## HfN (#225), Y_Hf, rich limits from the elemental reference phases or the onset of spontaneous vacancy formation, neglecting secondary compound phases
RPBE on r2SCAN geometries results
remark: not checked against measurements
solution energy of Y under Hf-rich conditions, relative to bulk Y: -0.49 eV
solution energy of Y under N-rich conditions, relative to bulk Y: -1.25 eV

## Ti3SiC2 (P63/mmc), Re on Si's site
r2SCAN results
remark: not checked against measurements
dissolution energy of Re with elemental bulk Re and Si as reference states: 1.41 eV

## ZrB₂ (#191), Ga_Zr, rich limits from the elemental reference phases or the onset of spontaneous vacancy formation, neglecting secondary compound phases
r2SCAN results
remark: not checked against measurements; may not be converged with the cell's size
solution energy of Ga under Zr-rich conditions, relative to bulk Ga: 5.29 eV
solution energy of Ga under B-rich conditions, relative to bulk Ga: 2.09 eV

## vitreous Hf₂Si₂O₅N₂, one He atom, lowest-energy site in one cell, centered 2.97 Å from the nearest atom of the pristine glass, shortest contact He–O 2.98 Å
rev-vdW-DF2 on r2SCAN+rVV10 geometries results
remark: not checked against measurements; a learned potential made the glass
energy of solution from the gas phase (negative if energetically favourable): -0.05 eV

## Nb4N3 (I4/mmm), Mn on N's site, the lowest of the inequivalent sites, rich limits set by the pure elements or spontaneous vacancies, ignoring other compounds
optB86b-vdW on r2SCAN geometries results
remark: not checked against measurements
solution energy of Mn under Nb-rich conditions, relative to bulk Mn: 3.46 eV
solution energy of Mn under N-rich conditions, relative to bulk Mn: 6.15 eV

## an extra Co atom in amorphous GeSe, charge -1, Fermi level at mid-gap, mean over cells' lowest sites
HSE06 on r2SCAN geometries results
remark: not checked against measurements; a learned potential made the glass
solution energy relative to a free Co atom: -3.45 eV

## an extra Zn atom in amorphous MgSiO3, charge 0, mean over cells' lowest sites
HSE06 on r2SCAN geometries results
remark: not checked against measurements; a learned potential made the glass
solution energy relative to a free Zn atom: 0.15 eV

## Ni₂Al₃ (#164), vanadium-for-Al substitution, most favorable crystallographically distinct site, rich conditions limited only by the pure elements or spontaneous vacancies, no other intermetallics or compounds included
r2SCAN results
remark: not checked against measurements
solution energy of V under Ni-rich conditions, relative to bulk V: 0.51 eV
solution energy of V under Al-rich conditions, relative to bulk V: 1.58 eV

## IrAl (#221), Sc_Al
r2SCAN results
remark: not checked against measurements; the ideal crystal is unstable in this method
dissolution energy of Sc with elemental bulk Sc and Al as reference states: -0.20 eV

## RhAl (Pm-3m), Ni on Al's site, rich limits set by the pure elements or spontaneous vacancies, ignoring other compounds
PBEsol on r2SCAN geometries results
remark: not checked against measurements
solution energy of Ni under Rh-rich conditions, relative to bulk Ni: -0.47 eV
solution energy of Ni under Al-rich conditions, relative to bulk Ni: 1.47 eV

## MoN (#62), Ca_Mo, rich limits from the elemental reference phases or the onset of spontaneous vacancy formation, neglecting secondary compound phases
PBEsol on r2SCAN geometries results
remark: not checked against measurements; the perfect host can distort, which makes this less sure
solution energy of Ca under Mo-rich conditions, relative to bulk Ca: -0.06 eV
solution energy of Ca under N-rich conditions, relative to bulk Ca: -1.13 eV

## TiAl₃ (#139), K_Al, most favorable crystallographically distinct site, rich conditions limited only by the pure elements or spontaneous vacancies, no other intermetallics or compounds included
r2SCAN results
remark: not checked against measurements
solution energy of K under Ti-rich conditions, relative to bulk K: 4.39 eV
solution energy of K under Al-rich conditions, relative to bulk K: 4.97 eV

## an extra Rh atom in silicon-rich hydrogenated amorphous silicon nitride (SiN:H) with 13% H, charge 0, mean over cells' lowest sites
r2SCAN+rVV10 on r2SCAN geometries results
remark: not checked against measurements; the glass is a bond-switching model
dissolution energy relative to bulk Rh: 0.53 eV
solution energy relative to a free Rh atom: -5.25 eV

## RhSi (#62), Sb_Rh
PBEsol on r2SCAN geometries results
remark: not checked against measurements
dissolution energy of Sb with elemental bulk Sb and Rh as reference states: 4.09 eV

## amorphous La₂Hf₂O₇ with one added Ru atom, q = 0, ensemble mean over amorphous models, lowest-energy site in each
PBEsol on r2SCAN geometries results
remark: not checked against measurements; a learned potential made the glass
dissolution energy relative to bulk Ru: 2.76 eV
solution energy relative to a free Ru atom: -5.01 eV

## one additional Y atom in an sp²-bonded amorphous BN network, net charge +3, Fermi energy at midgap, cell average over ground-state sites
DD-PBE0 on r2SCAN geometries results
remark: not checked against measurements; the glass is a bond-switching model; the glass settled further in some cells
solution energy relative to a free Y atom: -5.06 eV

## MoP (#187), Be_Mo
RPBE on r2SCAN geometries results
remark: not checked against measurements
dissolution energy of Be with elemental bulk Be and Mo as reference states: 2.55 eV

## NiSi₂ (#225), Sc_Si, rich limits from the elemental reference phases or the onset of spontaneous vacancy formation, neglecting secondary compound phases
r2SCAN results
remark: not checked against measurements
solution energy of Sc under Ni-rich conditions, relative to bulk Sc: -0.85 eV
solution energy of Sc under Si-rich conditions, relative to bulk Sc: -0.68 eV

## vitreous La₂Si₂O₇, one N2 molecule, lowest-energy site in one cell, centered 2.37 Å from the nearest atom of the pristine glass, shortest contact N–O 2.40 Å
PBE0-D3(BJ) on r2SCAN+rVV10 geometries results
remark: not checked against measurements; a learned potential made the glass
energy of solution from the gas phase (negative if energetically favourable): 0.55 eV

## ZrN (Fm-3m), interstitial V
r2SCAN results
remark: not checked against measurements
dissolution energy of V, referenced to bulk V: 7.78 eV

## TiAlN₂ (#141), Sb_Ti, ordered phase of the alloy
RPBE on r2SCAN geometries results
remark: not checked against measurements
dissolution energy of Sb with elemental bulk Sb and Ti as reference states: 7.89 eV

## W (#223), Agᵢ
optB86b-vdW on r2SCAN geometries results
remark: not checked against measurements
dissolution energy of Ag, referenced to bulk Ag: 9.16 eV

## Nb (#229), Rh_Nb
PBEsol on r2SCAN geometries results
remark: not checked against measurements
dissolution energy of Rh, referenced to bulk Rh: -1.29 eV

## V₂N (#162), Pd_N, lowest-energy inequivalent site
RPBE on r2SCAN geometries results
remark: not checked against measurements
E_sol(Pd) vs. bulk Pd and N₂: 6.16 eV